Calculated properties

crystal, symmetry, system, functional, theoretical electronic band gap [eV]
Li3ReO4, Imm2, -, r2SCAN meta-GGA, 1.3
C₂₈H₁₄F₂N₄, "P1̄, #2", -, HSE06+D3(BJ), 0.4
ordered Ga₀.₈Al₀.₂P, "I4̄m2, #119", at a pressure of 4.5 GPa, DD-r2SCANH, 2.3
YAlGeO5, Pbam, +1.5% biaxial strain in the (010) plane, vdW-DF2, 4.0